Simulation summary

Interstitial Cr in wurtzite AlN (P63mc) (charge +3, 3 unpaired electrons, no free-carrier scattering, 1e20 defects/cm³) was studied in HSE06 (partly with r²SCAN force constants) + T-matrix and Boltzmann transport (remark: the same calculation in r2SCAN missed its lab check on dopants that give free carriers; the defect's scattering is probably a little low; leaves out scattering by the defect's spin or reorientation), where its 300 K lattice thermal conductivity k⊥c equals 148 W/mK and its κph(300 K) along c equals 126 W/mK.